Computed values

With r²SCAN+U, we obtain for K3Fe5F15 (Pbam) a mean Bader basin volume (K) of 19.0 Å³, a mean Bader basin volume (Fe) of 8.6 Å³ and a mean Bader basin volume (F) of 14.7 Å³.
With DFT (r2SCAN), we obtain for CdHgNaF₆ (Pc, no. 7) a mean Bader basin volume (Na) of 8.1 Å³, a mean Bader basin volume (Hg) of 15.8 Å³, a mean Bader basin volume (Cd) of 14.0 Å³ and a mean Bader basin volume (F) of 13.9 Å³.
With DFT (r2SCAN), we obtain for Ga₃ZnSc₂ (P3m1, no. 156) a mean Bader basin volume (Sc) of 12.0 Å³, a mean Bader basin volume (Zn) of 18.1 Å³ and a mean Bader basin volume (Ga) of 20.8 Å³.
Calculations on CuAu2Al2 (Pmmn) with DFT (r2SCAN) yield a mean Bader basin volume (Cu) of 13.2 Å³, a mean Bader basin volume (Au) of 27.5 Å³ and a mean Bader basin volume (Al) of 7.7 Å³.
With DFT (r2SCAN), we obtain for GaMgSc₂N (P4/mmm, no. 123) a mean Bader basin volume (Sc) of 11.5 Å³, a mean Bader basin volume (Mg) of 5.8 Å³, a mean Bader basin volume (Ga) of 36.2 Å³ and a mean Bader basin volume (N) of 15.8 Å³.
Calculations on IrMg₂B₆ (Pbam, no. 55) with DFT (r2SCAN) yield a mean Bader basin volume (Mg) of 5.0 Å³, a mean Bader basin volume (Ir) of 17.1 Å³ and a mean Bader basin volume (B) of 9.6 Å³.
With r²SCAN+rVV10, we obtain for C₂₀H₁₈N₂O₆ (P1̄, no. 2) a mean Bader basin volume (C) of 8.6 Å³, a mean Bader basin volume (H) of 6.2 Å³, a mean Bader basin volume (O) of 16.8 Å³ and a mean Bader basin volume (N) of 10.3 Å³.
Calculations on TlCuGaF6 (C2) with r²SCAN+U yield a mean Bader basin volume (Tl) of 31.9 Å³, a mean Bader basin volume (Cu) of 9.2 Å³, a mean Bader basin volume (Ga) of 6.6 Å³ and a mean Bader basin volume (F) of 15.1 Å³.
With DFT (r2SCAN), we obtain for URhIn (P-62m) a mean Bader basin volume (U) of 21.8 Å³, a mean Bader basin volume (Rh) of 22.1 Å³ and a mean Bader basin volume (In) of 20.0 Å³.
With DFT (r2SCAN), we obtain for MgCaSr₂ (Imm2, no. 44) a mean Bader basin volume (Sr) of 31.4 Å³, a mean Bader basin volume (Ca) of 42.9 Å³ and a mean Bader basin volume (Mg) of 69.1 Å³.
Calculations on Hg₂TeBr₃ (P2₁/c, no. 14) with r²SCAN+rVV10 yield a mean Bader basin volume (Hg) of 24.9 Å³, a mean Bader basin volume (Te) of 32.0 Å³ and a mean Bader basin volume (Br) of 34.2 Å³.
Calculations on SnRh₂S₃ (P3̄m1, no. 164) with DFT (r2SCAN) yield a mean Bader basin volume (Rh) of 15.5 Å³, a mean Bader basin volume (Sn) of 18.8 Å³ and a mean Bader basin volume (S) of 19.2 Å³.
With r²SCAN+rVV10, we obtain for C₁₀H₁₂CdO₈ (C2/c, no. 15) a mean Bader basin volume (Cd) of 15.7 Å³, a mean Bader basin volume (H) of 4.6 Å³, a mean Bader basin volume (C) of 8.3 Å³ and a mean Bader basin volume (O) of 15.7 Å³.
With r²SCAN+rVV10, we obtain for Cu₂SrK₂Cl₆ (C2/m, no. 12) a mean Bader basin volume (K) of 22.9 Å³, a mean Bader basin volume (Sr) of 18.6 Å³, a mean Bader basin volume (Cu) of 15.9 Å³ and a mean Bader basin volume (Cl) of 34.2 Å³.
With DFT (r2SCAN), we obtain for NiCuAl (Pnma) a mean Bader basin volume (Ni) of 15.1 Å³, a mean Bader basin volume (Cu) of 13.8 Å³ and a mean Bader basin volume (Al) of 6.4 Å³.
With DFT (r2SCAN), we obtain for Zn₃Pt₄YSr₂ (P4̄m2, no. 115) a mean Bader basin volume (Sr) of 18.4 Å³, a mean Bader basin volume (Y) of 15.6 Å³, a mean Bader basin volume (Pt) of 27.7 Å³ and a mean Bader basin volume (Zn) of 15.6 Å³.